compound; system; theory; result
exchange reaction HfF4(g) + GeH4(g) → HfHF3(g) + GeH3F(g); -; ωB97X-D3(BJ); "bond length r(Hf–F) (reactant 1, reacting bond) 1.90 Å; Mayer bond order of the reacting Hf-F bond in the first reactant 0.98; first reactant's Hirshfeld charge on hafnium 1.07 e; Ge–H bond length (reacting bond, second reactant) 1.53 Å; Mayer bond order (MBO) of the reactive Ge–H bond in the second reactant 0.96; Hirshfeld charge on Ge in the second reactant 0.24 e"
pre-reactive complex of the abstraction HfF4 + SiCl3 → HfF3 + SiCl3F in the gas phase; doublet; ωB97X-D3(BJ); "Hf–F separation for the bond that undergoes scission in the reaction 1.94 Å; Mayer bond order of the Hf–F bond broken in the reaction 0.85; Si–F distance (bond formed in the reaction) 2.78 Å; MBO of the Si–F bond that forms in the reaction 0.06"